Computed values

Crystal	Symmetry	Case	Functional	Remark	Result
cubic Sc2O3	Ia-3	Zn on Sc's site next to a vacancy of Sc, in the lowest form on its migration path	r2SCAN	the pair may not be bound; a rival form or path lies close; an unsure charge correction; not checked against measurements	relaxation volume in charge state -4 with the Fermi level at the valence band maximum 11.7 Å³; charge-state -4 relaxation volume, Fermi level pinned to the conduction band edge 6.4 Å³
amorphous Ga-Zn oxide (Ga:Zn = 1:1)	-	Ga atom (bonded to 4 O; 3.16 Å from the defect) at interstitial H (charge -1; as H on metal; nearest metals Zn at 1.7 Å, Zn at 1.8 Å, Ga at 3.0 Å, Ga at 3.1 Å and Ga at 3.1 Å)	HSE06 on r2SCAN geometries	such values missed their lab check; a learned potential made the glass; usually not the lowest form at this charge	gallium-71 quadrupolar coupling C_Q -7.1 MHz
reaction [TeO(C2H3O2)(OH)4]⁻ + C2H4O2 ⇌ [TeO(C2H3O2)2(OH)3]⁻ + H2O in aqueous solution	-	ligand, in any protonation state: acetate	ωB97M-V/SMD//B3LYP-D4 with no outer waters	not checked against measurements, and ωB97M-V/SMD's mean absolute error on binding constants is 9.3 log units	logarithm of the equilibrium constant (log_10 K) at 25 °C -3.4; standard molar Gibbs energy of reaction at 25 °C 19.6 kJ mol⁻¹
baddeleyite-type hafnium(IV) oxide	-	Ca_Hf-S_O complex, +1 charge state, spin-1/2, at the O site with 3 Hf neighbors at an average distance of 2.08 Å, near-C1 symmetry	HSE06	this charge is never the stable one	total calcium spin population 0.02 electrons; total hafnium spin population 0.01 electrons; total oxygen spin population 0.49 electrons; total sulfur spin population 0.48 electrons